Simulation summary

C₁₄H₁₂S₆ in C2/c by r2SCAN+rVV10 => me* (2° from [100]) 3.8 m_e, electron effective mass at 2° from the normal to the ab plane 11 m_e, electron effective mass along b 13 m_e
K2CaCuCl5 in Cmc21 by r2SCAN+rVV10 => effective mass of electrons along the crystallographic a axis 0.32 m_e, electron mass parallel to the c-axis 0.48 m_e, electron effective mass along b 0.64 m_e
C₁₄H₉ClN₄O₂ in P2₁ by r2SCAN+rVV10 => electron effective mass along b 8.2 m_e
CaGeCl₄ in C2 by r2SCAN+rVV10 => electron effective mass along b 0.41 m_e, effective mass of electrons at an angle of 16° to the crystallographic c axis 1.2 m_e, electron mass in a direction 16° away from the perpendicular to the b–c plane 4.0 m_e
PuH2Cl in R-3m by r2SCAN+rVV10 => mn* parallel to the (001) plane 16 m_e
K₂NpSbSe₄ in P2/m by r2SCAN+rVV10 => electron effective mass along b 0.17 m_e, electron mass in a direction 4° away from the perpendicular to the b–c plane 0.54 m_e, effective mass of electrons at an angle of 4° to the crystallographic c axis 0.86 m_e
KRa₂Cr₂F₁₁ in I4/mmm by r2SCAN+U => mn* parallel to the (001) plane 8.1 m_e, electron mass parallel to the c-axis 3.6 m_e
Cs₂Rb₃KCl₆ in C2/m by r2SCAN+rVV10 => electron effective mass at 2° from the normal to the ab plane 0.44 m_e, electron mass transverse to that direction 0.43 m_e